First-principles data

We ran BEEF-vdW on the (010) surface plane of lithium silver ruthenium oxide (LiAg₃Ru₂O₆) [No. 12] (4.4-Å-thick slab) and found that its magnetic moment is 0.16 μB/atom. We ran DFT (LDA) on the (110) surface plane of magnesium nickel nitride (MgNiN) [No. 123] (6.6-Å-thick slab) (remark: doubtful) and found that its magnetic moment is 0.04 μB/atom.